Computed values

Calculations on MnFe2 [P-3m1] with MEAM (force field) yield a minimum optical phonon frequency ω$_{min}$ at the Γ point (imaginary modes negative) of 143.5 1/cm.
Calculations on Ba$_2$ZrPbO$_6$ [P4/mmm, No. 123] with MACE-MPA-0 (machine-learned potential) yield an arithmetic mean of the Voigt and Reuss shear moduli of 67.09 GPa, an E$_{Hill}$ of 170.6 GPa, an elastic stiffness c11 of 213.8 GPa, an elastic stiffness c12 of 89.26 GPa, an elastic stiffness c13 of 70.42 GPa and an elastic stiffness c33 of 232.7 GPa.
Calculations on W$_3$MoS$_8$ [P$\bar{6}$m2, No. 187] ([0001]–[11$\bar{2}$0] shear strain: +2.4%) with GFN1-xTB (tight binding) (remark: doubtful: it relaxed to a cell whose proportions differ from the given one's by over 8%) yield an E(ε) − E(0) of 0.320 meV per atom and a τ$_{shear}$ of 0.243 GPa.
With MACE-MPA-0 (machine-learned potential), we obtain for IrPt$_3$Ge$_2$Si$_2$ [Pm, No. 6] a compression modulus of 183 GPa.
With PET-OMAD-S+D3(BJ) (machine-learned potential), we obtain for Y2ScGaN4 [Cm] (remark: doubtful: the cell is unstable against strain in DFT) an arithmetic mean of the Voigt and Reuss shear moduli of 86.54 GPa, an E$_{Hill}$ of 222.1 GPa, a ν$_{VRH}$ of 0.283, a speed of sound (longitudinal, polycrystalline) of 6.947 km/s, a transverse elastic wave velocity in the polycrystal of 3.822 km/s and a Debye temperature (elastic) of 550.8 K.
Calculations on YBiIn$_2$O$_6$ [P$\bar{3}$m1, No. 164] (+1.5% (0001) biaxial strain) with PBEsol yield an out-of-plane strain ε$_⊥$ for the (0001) orientation of -1.777 %.
With LDA, we obtain for Cu2InAlO4 [P-3m1] a formation energy from the elements of -1.70 eV atom⁻¹.
Calculations on YF$_3$ (yttrium fluoride) [Fm$\bar{3}$m, No. 225] (lattice fixed to that of BiF$_3$) with PBEsol yield a conduction-band effective mass of 0.95 m₀.
Calculations on VAs$_3$O$_9$ [Cc, No. 9] with PBE+U yield a cell volume per atom of 16.6 Å3/atom.
With r2SCAN, we obtain for BaFe2HfO6 [P4/mmm] an electronic density of states near the Fermi level (within about 0.2 eV) of 0.432 states/eV per atom, a spin polarisation of the electronic states near the Fermi level of -60.71 % and a largest atomic spin magnetic moment of 3.534 μ_B.
With PBEsol, we obtain for EuSrTi$_2$O$_6$ [I$\bar{4}$2m, No. 121] (+1% (100) biaxial strain) a magnetic moment per atom of 0.68 μB/atom.
With PET-OMAD-S (machine-learned potential), we obtain for ZrNb$_2$PdSi$_4$ [Pm, No. 6] a cell volume per atom of 15.5 Å3/atom.